When AlBa3Pd3Si2Zn3 (Cm, monoclinic) is calculated with DFT-PBEsol, the bulk modulus is 57 GPa. We ran hybrid DFT (HSE06) on CuMo3 (Pm-3n, cubic) and found that its bulk modulus is 253 GPa. We ran DFT (r2SCAN) on Ca2PtPd (Fm-3m) and found that its bulk modulus is 71 GPa. When Ag2CdGeSe2Te2 (Fmm2) is calculated with MACE-MPA-0 (machine-learned potential), the bulk modulus is 37 GPa. When BiBr6K2Li (R3, rhombohedral) is calculated with HISS, the bulk modulus is 15 GPa. When BaSe3 (C2/m, monoclinic) is calculated with PET-OMat-S (machine-learned potential), the bulk modulus is 36 GPa. We ran DFT (r2SCAN) on Li3YAs2 (P-3m1) and found that its bulk modulus is 58 GPa. When Li6S2Se (I4/mmm, tetragonal) is calculated with DFT-PBEsol, the bulk modulus is 40 GPa. We ran rev-vdW-DF2 on Al2MgTe4 (R-3m, rhombohedral) and found that its bulk modulus is 27 GPa. We ran DFT-PBEsol on Ga5HfIr (P4/mmm, tetragonal) and found that its bulk modulus is 125 GPa. We ran MACE-MPA-0+D3(BJ) (machine-learned potential) on RbZnP (P-6m2) and found that its bulk modulus is 39 GPa. When Au2Cs3P2Rb (Pm, monoclinic) is calculated with hybrid DFT (HSE06), the bulk modulus is 18 GPa.